LaNiAgGa2 (P4/nmm) was studied in DFT-r2SCAN, where its La-5d N(E_F) per eV per La atom equals 0.88, its La-4f N(E_F) per eV per La atom equals 0.080, its Ni-3d N(E_F) per eV per Ni atom equals 0.47, its Ag-4d N(E_F) per eV per Ag atom equals 0.082, its Ga-4s N(E_F) per eV per Ga atom equals 0.028 and its Ga-4p N(E_F) per eV per Ga atom equals 0.66. Within DFT-r2SCAN, tetragonal GaPt₄Sr₂Ge₃ (P4̄m2, #115) is found to have an abs. cross section per particle volume (small sphere in water, 400–700 nm) of 29 μm²/μm³ and an abs. cross section per particle volume (small sphere in water, 700–1350 nm) of 5.5 μm²/μm³. Within r2SCAN+rVV10, monoclinic ZrBaS₃ (C2/m, #12) is found to have an elastic modulus c46 of 0.5 GPa. orthorhombic Y₄SbTe₃ (Cmmm, #65) was studied in r2SCAN+rVV10, where its average partial charge on yttrium by Bader partitioning equals 1.66 e, its average partial charge on antimony by Bader partitioning equals -1.95 e and its average partial charge on tellurium by Bader partitioning equals -1.56 e. cubic TaCuSr₂O₆ (Fm3̄m, #225) was studied in DFT-r2SCAN, where its strontium electric field gradient (V_zz) equals 0.00 ×10²¹ V/m², its copper electric field gradient (V_zz) equals 0.026 ×10²¹ V/m², its EFG asymmetry parameter η at the Cu site equals 0.00, its magnitude of the Cu quadrupole coupling constant equals 0.136 MHz, its highest pure quadrupole resonance frequency of copper equals 0.068 MHz and its tantalum electric field gradient (V_zz) equals -0.26 ×10²¹ V/m². orthorhombic InPS₄ (C222₁, #20) was studied in r2SCAN+rVV10, where its ΔE_hull equals 37 meV atom⁻¹, its cohesive energy E_c equals 3.54 eV per atom and its crystal density equals 3.20 g/cm³. As measured, InPS4 (tetragonal, I-4) has a density of 3.16 g/cm³. La2Au4ZnBi (P-3m1) was studied in DFT-r2SCAN, where its imaginary part of the interband dielectric function at 3 eV equals 11 and its imaginary part of the interband dielectric function at 5 eV equals 5.8. tetragonal AuCs₂HCl₆ (I4/mmm, #139) was studied in r2SCAN+rVV10, where its minimum hydrogen–chlorine bond distance d_min equals 1.57 Å, its minimum gold–chlorine bond distance d_min equals 2.30 Å and its minimum cesium–chlorine bond distance d_min equals 3.62 Å. Within DFT-r2SCAN, tetragonal Au₈Ni₄Y (I4/mmm, #139) is found to have an yttrium electric field gradient (V_zz) of 3.32 ×10²¹ V/m², an EFG asymmetry parameter η at the Y site of 0.01, a nickel electric field gradient (V_zz) of -2.94 ×10²¹ V/m², an EFG asymmetry parameter η at the Ni site of 0.06, a magnitude of the Ni quadrupole coupling constant of 11.5 MHz and a highest pure quadrupole resonance frequency of nickel of 5.77 MHz. Within DFT-r2SCAN, monoclinic CrSbSe (P2₁/c, #14) is found to have a ΔE_hull of 94 meV atom⁻¹, a cohesive energy E_c of 3.27 eV per atom, a crystal density of 6.21 g/cm³ and a formation enthalpy with spin-orbit coupling of -0.412 eV per atom. Within r2SCAN+rVV10, monoclinic TaSrRbS₄ (P2₁/m, #11) is found to have a magnitude of the Sr quadrupole coupling constant of 29.4 MHz, a highest pure quadrupole resonance frequency of strontium of 4.81 MHz, a tantalum electric field gradient (V_zz) of -10.3 ×10²¹ V/m², an EFG asymmetry parameter η at the Ta site of 0.60, a magnitude of the Ta quadrupole coupling constant of 786 MHz and a highest pure quadrupole resonance frequency of tantalum of 162 MHz. Within DFT-r2SCAN, AgScSe2 (P212121) is found to have a ∂E_g/∂p of -40.1 meV/GPa, a computed derivative of the band gap with respect to ln V of 2.55 eV, a computed volume deformation potential of the minimum direct band gap of 2.55 eV and a bulk modulus of 63.6 GPa. Within DFT-r2SCAN, Ag2Zn2Sn (P4/mbm) is found to have a density of states at the Fermi energy including spin-orbit interaction of 0.32 per eV per atom. CsLi2(SH)3 (P21/m) was studied in DFT-r2SCAN, where its ΔE_hull equals 0.0 meV atom⁻¹, its cohesive energy E_c equals 3.08 eV per atom and its crystal density equals 2.31 g/cm³. rhombohedral PdBaGe₂ (R3̄m, #166) was studied in DFT-r2SCAN, where its R(450 nm) equals 37 %, its R(550 nm) equals 43 %, its R(633 nm) equals 45 % and its R(650 nm) equals 45 %. Within DFT-r2SCAN, cubic PtFe₄Ta (F4̄3m, #216) is found to have a Ta-5d N(E_F) per eV per Ta atom of 0.44, a Fe-3d N(E_F) per eV per Fe atom of 0.26 and a Pt-5d N(E_F) per eV per Pt atom of 0.13. Within DFT-HSE06, rhombohedral SrMn₂P₂O₈ (R3̄, #148) is found to have a computed minimum vertical gap between the valence and conduction bands of 5.86 eV. orthorhombic Zn₃AuCu₄ (Pmma, #51) was studied in DFT-r2SCAN, where its ρλ product along the least favorable axis equals 10.4 ×10⁻¹⁶ Ω m². tetragonal ZnCuMg₄ (I422, #97) was studied in DFT-r2SCAN, where its R(450 nm) equals 82 %, its R(550 nm) equals 84 %, its R(633 nm) equals 86 % and its R(650 nm) equals 86 %. Within DFT-r2SCAN, cubic AlVTi₂ (Fm3̄m, #225) is found to have an imaginary part of the interband dielectric function at 0.5 eV of 41, an imaginary part of the interband dielectric function at 0.75 eV of 30, an imaginary part of the interband dielectric function at 1 eV of 29, an imaginary part of the interband dielectric function at 1.25 eV of 19, an imaginary part of the interband dielectric function at 1.5 eV of 21 and an imaginary part of the interband dielectric function at 2 eV of 19. Within DFT-r2SCAN, ZrPdGa5 (P4/mmm) is found to have a zirconium electric field gradient (V_zz) of -4.43 ×10²¹ V/m², an EFG asymmetry parameter η at the Zr site of 0.00, a magnitude of the Zr quadrupole coupling constant of 18.8 MHz, a highest pure quadrupole resonance frequency of zirconium of 5.65 MHz, a palladium electric field gradient (V_zz) of -0.26 ×10²¹ V/m² and an EFG asymmetry parameter η at the Pd site of 0.00. monoclinic HgPbCsBr₃ (C2/m, #12) was studied in r2SCAN+rVV10, where its occupation n_5p per Cs atom equals 6.0, its DOS-weighted average of E − E_VBM over occupied Cs 5p states equals -7.64 eV, its occupation n_6s per Pb atom equals 2.0, its DOS-weighted average of E − E_VBM over occupied Pb 6s states equals -6.99 eV, its occupation n_6p per Pb atom equals 1.4 and its occupation n_5d per Hg atom equals 10. tetragonal PtMn₄Ti₅ (P4/mmm, #123) was studied in DFT-r2SCAN, where its volume scaling exponent of the magnetic moment equals 5.41 and its bulk modulus equals 127 GPa. orthorhombic WNb₅ (Cmmm, #65) was studied in DFT-r2SCAN, where its average partial charge on niobium by Bader partitioning equals 0.18 e and its average partial charge on tungsten by Bader partitioning equals -0.91 e.